{"formula": "InGaZnO4 quenched into the amorphous state at 270 K ps⁻¹", "case": "Zn atom (neighbours O at 1.83, 1.86 and 2.00 Å; nearest metal Ga at 3.02 Å; 4.0 Å from the defect) at an O vacancy (charge +1; the missing O was bonded to 1 Ga and 2 Zn; nearest metals Ga at 1.6 Å, Zn at 2.0 Å, Zn at 2.4 Å, Ga at 2.7 Å and Ga at 2.7 Å)", "xc": "DFT-r2SCAN", "remark": "a learned potential made the glass; this form is never the stable one in HSE06", "net s spin on the atom (in its PAW sphere) [electrons]": 0.005, "net p spin on the atom (in its PAW sphere) [electrons]": 0.002, "net d spin on the atom (in its PAW sphere) [electrons]": 0.000}
{"formula": "non-crystalline In–Ga–Zn oxide with [In]:[Ga]:[Zn] = 2:3:1", "case": "O atom (neighbours Ga at 1.84 Å (which has 4 O), Ga at 1.90 Å (5 O), Ga at 2.16 Å (4 O), Ga at 2.25 Å (5 O); 2.34 Å from the defect) at an O vacancy (charge +1; the missing O was bonded to 1 In, 2 Ga and 1 Zn; nearest metals Ga at 1.8 Å, Ga at 2.3 Å, In at 2.3 Å, Zn at 2.8 Å and Ga at 3.4 Å)", "xc": "DFT-r2SCAN", "remark": "a learned potential made the glass; this form is never the stable one in HSE06", "net s spin on the atom (in its PAW sphere) [electrons]": 0.005, "net p spin on the atom (in its PAW sphere) [electrons]": 0.043}
{"formula": "amorphous ternary oxide containing indium and zinc in a mole ratio of 1 to 5", "case": "Zn atom (neighbours O at 1.89, 1.94 and 1.97 Å; nearest metal Zn at 3.00 Å; 2.28 Å from the defect) at an O vacancy (charge +1; the missing O was bonded to 1 In and 3 Zn; nearest metals Zn at 2.0 Å, In at 2.0 Å, Zn at 2.3 Å, Zn at 2.4 Å and Zn at 3.6 Å)", "xc": "HSE06 on r2SCAN geometries", "remark": "a learned potential made the glass; this form is never the stable one in HSE06", "net s spin on the atom (in its PAW sphere) [electrons]": 0.006, "net p spin on the atom (in its PAW sphere) [electrons]": 0.010, "net d spin on the atom (in its PAW sphere) [electrons]": 0.005}
{"formula": "non-crystalline In–Ga–Zn oxide with [In]:[Ga]:[Zn] = 1:4:1", "case": "Ga atom (neighbours O at 1.80, 1.83, 1.98 and 2.23 Å; nearest metal Zn at 2.62 Å; 1.98 Å from the defect) at an O vacancy (charge +1; the missing O was bonded to 1 Ga and 2 Zn; nearest metals Zn at 1.6 Å, Ga at 2.0 Å, Zn at 2.2 Å, Ga at 3.2 Å and In at 3.6 Å)", "xc": "HSE06 on r2SCAN geometries", "remark": "a learned potential made the glass; this form is never the stable one in HSE06", "net s spin on the atom (in its PAW sphere) [electrons]": 0.048, "net p spin on the atom (in its PAW sphere) [electrons]": 0.080, "net d spin on the atom (in its PAW sphere) [electrons]": 0.016}
{"formula": "amorphous In-Ga-Zn oxide (In:Ga:Zn = 3:1:2)", "case": "O atom (neighbours Zn at 2.12 Å (which has 5 O), In at 2.14 Å (6 O), In at 2.23 Å (4 O), In at 2.25 Å (6 O); 3.32 Å from the defect) at an O vacancy (charge +1; the missing O was bonded to 2 In, 1 Ga and 1 Zn; nearest metals In at 1.7 Å, In at 1.9 Å, Ga at 2.2 Å, Zn at 3.0 Å and Ga at 3.4 Å)", "xc": "DFT-r2SCAN", "remark": "a learned potential made the glass; it may ionize in a larger cell; this form is never the stable one in HSE06", "net s spin on the atom (in its PAW sphere) [electrons]": 0.005, "net p spin on the atom (in its PAW sphere) [electrons]": 0.044}
{"formula": "non-crystalline In–Ga–Zn oxide with [In]:[Ga]:[Zn] = 1:1:4", "case": "Zn atom (neighbours O at 1.91, 1.99, 2.19, 2.22 and 2.39 Å; H at 2.02 Å; nearest metal Ga at 2.83 Å; 2.02 Å from the defect) at interstitial H (charge 0; as H on metal; nearest metals Zn at 1.7 Å, Zn at 2.0 Å, Zn at 3.0 Å, Zn at 3.2 Å and In at 3.3 Å)", "xc": "HSE06 on r2SCAN geometries", "remark": "a learned potential made the glass; the structure isn't a minimum in HSE06; this form is never the stable one in HSE06", "net s spin on the atom (in its PAW sphere) [electrons]": -0.007, "net p spin on the atom (in its PAW sphere) [electrons]": 0.001, "net d spin on the atom (in its PAW sphere) [electrons]": 0.027}
{"formula": "amorphous ternary oxide containing indium and gallium in a mole ratio of 1 to 5", "case": "H atom (neighbours Ga at 2.13 Å (which has 4 O), Ga at 2.17 Å (4 O); nearest O at 1.93 and 2.25 Å) with the most spin in its sphere at interstitial H (charge 0; as H on metal; nearest metals Ga at 2.1 Å, Ga at 2.2 Å, Ga at 2.9 Å, Ga at 2.9 Å and In at 3.1 Å)", "xc": "HSE06 on r2SCAN geometries", "remark": "a learned potential made the glass; the structure isn't a minimum in HSE06; this form is never the stable one in HSE06", "net s spin on the atom (in its PAW sphere) [electrons]": 0.292}
{"formula": "Ga2O3 with an amorphous structure", "case": "Ga atom (neighbours O at 1.90, 1.92, 1.95 and 2.02 Å; nearest metal Ga at 2.69 Å; 1.82 Å from the defect) with the most spin in its sphere at an O vacancy holding one H (charge 0; as H on metal; the missing O was bonded to 3 Ga; nearest metals Ga at 1.8 Å, Ga at 2.0 Å, Ga at 2.1 Å, Ga at 3.2 Å and Ga at 3.4 Å)", "xc": "LAK on r2SCAN geometries", "remark": "a learned potential made the glass; this form is never the stable one in HSE06", "net s spin on the atom (in its PAW sphere) [electrons]": 0.106, "net p spin on the atom (in its PAW sphere) [electrons]": 0.097, "net d spin on the atom (in its PAW sphere) [electrons]": 0.010}